Simulation summary

Compound, Symmetry, Case, Functional, Remark, Result
am-Ga2O3, -, "O atom (neighbours Ga at 1.81 Å (which has 4 O), Ga at 1.84 Å (4 O), Ga at 2.03 Å (5 O)), quenched sample no. 7, free of defects", LAK ΔSCF on r2SCAN geometries, not checked against measurements; a learned potential made the glass, core-level O 1s binding-energy shift (relative to its element's mean in the defect-free film) 0.47 eV
"bare Ge(100), with buckled dimers (p(2×2))", -, "surface Ge atom (bonded to 3 Ge, and to Cl of the adsorbate; 0.6 Å below the adsorbate-free surface's top heavy atom; one of 4 alike) beside intact adsorbed MoOCl4, coverage 0.78 per nm²", r2SCAN ΔSCF on r2SCAN+rVV10 geometries, "its lab check passed, but had no case like this; a 3p hole stands in for the 3d one; at best metastable, as a reacted form is lower", "core-level Ge 3d5/2 binding energy (from the vacuum level of the adsorbate-free surface, calibrated to one measured line) 34.27 eV; core-level Ge 3d5/2 binding-energy shift (relative to the substrate's own line) 0.47 eV; initial-state part of the Ge 3d5/2 shift (relative to the substrate's own line) 0.41 eV; final-state (screening) part of the Ge 3d5/2 shift (relative to the substrate's own line) 0.06 eV"
"Al in place of Mo at the MoSi2(110) (tetragonal) / TaN(0001) (WC-type, N-terminated) coincidence interface", -, "solute coverage 1 atom per 0.71 nm², 4:9 coincidence cell, 0.1° rotation, TaN strained 2.8% and 2.5%", DFT (PBEsol), "the same calculation in r2SCAN missed its lab check; an idealized interface, with no sites tried inside the TaN; a lower, rearranged form isn't counted; the fracture surfaces are metastable", Rice-Wang change in the work of separation per solute atom (negative if embrittling) (solute on the TaN fracture surface) -1.88 eV
rearranged form of bare β-Si3N4(0001), -, "one impact of a neutral 50 eV Ar atom, incident at 55° from the normal, on a line that passes 0.82 Å from N 0.5 Å below the top and 1.53 Å from Si 1.9 Å below the top, slab at 0 K, depths below the host's highest atom, negative above it", r2SCAN molecular dynamics, "one trajectory, not a mean", gain in potential energy (at 0.8 fs) -0.03 eV; gain in potential energy (at 5 fs) -0.04 eV; gain in potential energy (at 9.2 fs) -0.02 eV; gain in potential energy (at 13.4 fs) 0.01 eV; gain in potential energy (at 17.6 fs) 0.08 eV; gain in potential energy (at 21.7 fs) 0.36 eV
rutile GeO2, P4_2/mnm, "Al–As complex (Al_Ge–As_Ge), charge 0, atom: Al with 6 O at 1.87 to 1.91 Å, part of the defect", HSE06 ΔSCF on r2SCAN geometries, "such values missed their lab check, which had only other elements", core-level Al 2p binding-energy shift (relative to Al on Ge's site at charge -1) 0.49 eV
sphalerite (ZnS), -, "vanadium dopant on a Zn site, chemical potentials referenced to the elemental phases", HSE06 hybrid DFT, a hybrid suits this metal reservoir poorly; not checked against measurements, formation energy with Fermi level in mid gap -0.21 eV; most stable charge with Fermi level in mid gap 1 e; formation energy with Fermi level at valence band top (charge +1) -1.90 eV; formation energy with Fermi level at valence band top (charge 0) -0.11 eV
the W adatom on Si-terminated C11b WSi2(101), -, "ideal cut, lowest-energy termination", PBEsol + transition-state theory with r2SCAN vibrations, the same calculation in r2SCAN missed its lab check on pure metals' adatoms; a lower path may exist; this ideal face wouldn't be stable in equilibrium, log10 of the defect's own diffusion coefficient in cm²/s at 300 °C (across [010]) -18.7
a-SiO2 (4.1 OH/nm²), -, "band of the rock of CH3 bonded to O (mixed with the bend of OH bonded to Si; 7 modes per cell) at the reacting site before the step O-H* + O-Hf(OMe)3* → (O)2Hf(OMe)2* + MeOH (earlier: Hf(OMe)4 monomer binds at O-H and loses OMe as MeOH), computational cell 1.5 nm² in area", DFT (PBEsol), "not checked against measurements; one small patch, and a learned potential made the glass; rough, from few k-points", "infrared intensity (per cell, summed over both in-plane directions) 70 km/mol"
BiSbTe3, P2/m, "Ga on Sb's site, an ordered alloy", DD-RSH-CAM, a further charge may be stable; a charge may not be stable; a lower state may be missing; this method missed its lab check, lowest stable charge -2 e
tetragonal SrTiO3, I4/mcm, "Cr on Ti's site, charge +1, spin 1/2, about C1 symmetry, nucleus: Cr with 6 O at 1.75 to 2.11 Å, part of the defect and with the most spin", r2SCAN on HSE06 geometries, "transition-metal guests' couplings missed their lab check; some of the distortion may be the host's own; the orbital term is left out, and may be large; in a test radical the isotropic part was over 25% off the all-electron value", axial ⁵³Cr hyperfine coupling b (A∥ = a + 2b) 23.9 MHz
Pt_Ru substitutional defect in amorphous Ru72B28, -, averaged over sites, RPBE on r2SCAN geometries, not checked against measurements; a learned potential made the glass, substitution energy (against bulk Pt and bulk Ru) 0.04 eV
bare monoclinic ZrO2(-111), -, "ordered monolayer of the phosphonic acid C11H23O3P (R-PO(OH)2 → RPO3H* + H*, R = undec-10-enyl, H* on a surface anion), 4.51 molecules per nm², 2 per cell", BEEF-vdW on rev-vdW-DF2 geometries, "not checked against measurements; a proton has passed between the heads, so the equation gives their average form", "reaction energy per molecule (from the uncoated surface and the gas, negative if favourable) -2.40 eV"
Pd2Si, P-62m, "free-standing 0.19 nm thick (0001) film, 1 atomic layer, both faces Pd/Si-terminated and cut 1.75 Å above the next Pd/Si layer, 300 K, current along [1-100]", r2SCAN meta-GGA, not checked against measurements, ratio to the bulk's conductivity (at the same constant relaxation time) 4.13
amorphous InZnO_x (In/Zn = 5/1), -, "O atom (bonded to 3 In; to 4 In without the defect; 3.08 Å from the defect) at interstitial H (charge -1; as H on metal; nearest metals In at 1.8 Å, In at 2.3 Å, In at 2.4 Å, In at 3.6 Å and In at 3.7 Å)", r2SCAN meta-GGA, such values missed their lab check; a learned potential made the glass; usually not the lowest form at this charge; includes a lasting rearrangement of the glass, quadrupole coupling C_Q of ¹⁷O 4.03 MHz; field-gradient asymmetry η 0.84
bare Al(111), -, "surface Al atom (bonded to 9 Al, and to Cl of the adsorbate; 0.2 Å above the adsorbate-free surface's top heavy atom) beside the adsorbed product of the step SiH2Cl* → SiH2* + Cl* (earlier: SiH2Cl2 dissociates at its bond to Cl), coverage 0.91 per nm²", RPBE ΔSCF on r2SCAN+rVV10 geometries, "its lab check passed, but had no case like this; the product may have lower forms", "core-level Al 2p3/2 binding energy (from the Fermi level, calibrated to one measured line) 73.03 eV; core-level Al 2p3/2 binding-energy shift (relative to the substrate's own line) 0.39 eV"
MgZnO2, Pmc21, "B on Mg's site, an ordered alloy", r2SCAN with HSE06 band edges + a hydrogenic model with r2SCAN's band mass, the host's gap may be too narrow; this method missed its lab check, transition level above valence band (+1/0) 3.78 eV; transition level below conduction band (+1/0) 0.08 eV
LiF(100) slab, -, "ligand transfer F* + SiBr4 → Br* + SiFBr3, which hands Br to a top Li atom (originally bonded to 5 F), periodic surface cell, 1.18 nm² in area", transition-state theory on RPBE//r2SCAN+rVV10, r2SCAN+rVV10 missed its lab check on barriers; the saddle may be that of another motion, "log10 of the rate of crossing the barrier in s⁻¹ (from the gas at 1 Torr, per free site, 150 °C) -16.2; log10 of the rate of crossing the barrier in s⁻¹ (from the gas at 1 Torr, per free site, 250 °C) -13.0; log10 of the rate of crossing the barrier in s⁻¹ (from the gas at 1 Torr, per free site, 350 °C) -10.8"
hydrogen-terminated silicon (111) surface (one H per topmost atom) after replacing 2.6 hydrogen atoms per square nanometer with bromine, -, "recoil ejection of SiBr from the surface, SiBr group with 3 Si–Si bonds to the solid and its Si at 2.25 Å below the outermost atom, launched as a whole along the outward normal, 1.15 nm² surface cell, T = 0 K", r2SCAN molecular dynamics, this method missed its lab check on differences between elements' cohesive energies; a weaker kick already tears the group apart; the threshold for a recoil of one of its atoms alone could be quite different, threshold recoil energy 18.2 eV; ratio of the threshold recoil energy to the frozen-atom removal energy 2.90
amorphous Al2O3 capped with amorphous HfO2, -, "interstitial H (charge +1; 1.9 Å into the amorphous Al2O3 from the interface; nearest its centre are H at 0.0 Å, O at 1.0 Å and O at 2.3 Å) in a stack", PBEsol on HSE06 geometries, atoms' shifts narrowly missed their lab check; one small model of the interface, "initial-state O 1s binding-energy shift caused by the defect (one atom 3.1 Å from the defect's centre) 0.51 eV; initial-state O 1s binding-energy shift caused by the defect (one atom 3.2 Å from the defect's centre) 0.44 eV; initial-state O 1s binding-energy shift caused by the defect (one atom 3.3 Å from the defect's centre, the lower in value of 2 sorts there) 0.22 eV"
Ir-Al compound IrAl, Pm-3m, Na dopant on an Al site (Na_Al), r2SCAN meta-GGA, -, Bader charge of Na 0.75 e; magnetic moment of Na 0 μB; relaxation volume 1.7 Å³; shortest Na-Ir distance 2.67 Å; shortest Na-Al distance 2.96 Å
Al8SbAs7, F-43m, "Ti dopant on an Al site (Ti_Al), ordered alloy, 16e site, 4 As neighbours at a mean 2.48 Å", r2SCAN meta-GGA, -, "distance from the Ti atom to its nearest neighbour, As (charge +1) 2.50 Å; displacement of the Ti atom from the lattice site (charge +1) 0.04 Å; distance from the Ti atom to its nearest neighbour, As (charge 0) 2.54 Å; displacement of the Ti atom from the lattice site (charge 0) 0.03 Å; distance from the Ti atom to its nearest neighbour, As (charge -1) 2.57 Å; displacement of the Ti atom from the lattice site (charge -1) 0.01 Å"
bare Co(0001), -, "Hf atom (bonded to 4 F, and to 2 Co of the surface) of intact adsorbed HfF4, coverage 1.19 per nm²", PBEsol ΔSCF on r2SCAN+rVV10 geometries, "its lab check passed, but had no case like this; its calibration, in a metal, may not carry over; less sure for a transition metal in a compound", "core-level Hf 4f7/2 binding energy (from the Fermi level, calibrated to one measured line) 16.10 eV"
transformation of Si(OH)3(OSc(OH)2(H2O)) into Si(OH)4 and Sc(OH)3(H2O) by reaction with H2O under aqueous conditions, -, "in pure water, 1 M undissociated molecules, continuum solvation only", ωB97M-V/C-PCM//B3LYP-D4, checked against only a few measurements, Gibbs energy of reaction at 25 °C 23.1 kJ/mol
luzonite Ga3AlAs4, -, "I dopant on an As site (I_As), chemically ordered alloy", HSE06 hybrid DFT, a further charge may be stable, highest stable charge 2 e; lowest stable charge 0.00 e